A (110) slab of Cu1 In1 Rh1 Zr1 (t ≈ 9 Å, outermost Cu atoms replaced with Ag) was studied in HSE12+SOC, where its density of states within about 0.2 eV of the Fermi level equals 0.442 states/eV per atom.
Within r2SCAN, the (110) surface of Ir2Ni [Immm] (13.0 Å film) is found to have a density of states within about 0.2 eV of the Fermi level of 1.113 states/eV per atom.
Within LDA, the tetragonal Au1 Fe1 Pt2 (110) surface [P4/mmm] (thickness t = 7.8 Å) is found to have a density of states within about 0.2 eV of the Fermi level of 0.891 states/eV per atom, a spin polarisation near the Fermi level of -31.17 % and a largest spin moment on one atom of 3.025 μB.
Within HSE06, the monoclinic C4 Ti2 V1 W1 (010) surface [C2/m] (thickness t = 6.0 Å) is found to have a density of states within about 0.2 eV of the Fermi level of 0.394 states/eV per atom.
Within N12, cubic Co1 Cu1 In1 Sc1 [F-43m] is found to have a density of states within about 0.2 eV of the Fermi level of 0.801 states/eV per atom, a mean Fermi velocity of 3.682 10⁵ m/s and a spin polarisation near the Fermi level of -5.24 %.
Within HSE06, a (100) film of Mg2ScSn3 (about 9 Å thick ({110} on the underlying tetragonal axes), with Zn for the outermost Mg) is found to have a density of states within about 0.2 eV of the Fermi level of 0.466 states/eV per atom.
Within SG4, Sc3Ir2Zn [P4/mmm] (remark: doubtful) is found to have a density of states within about 0.2 eV of the Fermi level of 0.331 states/eV per atom.
the tetragonal Rh2 W1 (001) surface [I41/amd] (thickness t = 11.5 Å) was studied in PBEsol, where its density of states within about 0.2 eV of the Fermi level equals 0.880 states/eV per atom.
Within r2SCAN, tetragonal Au1 La2 Rh2 [P4/mbm] is found to have a density of states within about 0.2 eV of the Fermi level of 0.584 states/eV per atom.
Within HSE06, the tetragonal Au1 Ni1 Ta1 Ti1 (110) surface [P4mm] (thickness t = 9.0 Å) is found to have a density of states within about 0.2 eV of the Fermi level of 0.533 states/eV per atom.
Within LDA, the (010) surface of Ti2VSi3 [Amm2] (7.5 Å film) is found to have a density of states within about 0.2 eV of the Fermi level of 0.746 states/eV per atom.
Within r2SCAN, tetragonal Ag1 Pd5 Sc4 [P4/mmm] is found to have a density of states within about 0.2 eV of the Fermi level of 0.531 states/eV per atom.
the hexagonal Sc1 Zn2 (10-10) surface [P63/mmc] (thickness t = 4.5 Å) was studied in optPBE-vdW, where its density of states within about 0.2 eV of the Fermi level equals 1.167 states/eV per atom.
the tetragonal Fe2 V1 W1 (110) surface [P4/mmm] (thickness t = 5.8 Å) was studied in LDA, where its density of states within about 0.2 eV of the Fermi level equals 1.246 states/eV per atom, its spin polarisation near the Fermi level equals -8.04 % and its largest spin moment on one atom equals 0.275 μB.
monoclinic N2 Ra1 [C2/c] was studied in rMS-RPBEl, where its density of states within about 0.2 eV of the Fermi level equals 0.578 states/eV per atom.
The (010) surface of MgPd6Zn5 [Cmmm] (12.3 Å film) was studied in HSE06, where its density of states within about 0.2 eV of the Fermi level equals 0.313 states/eV per atom.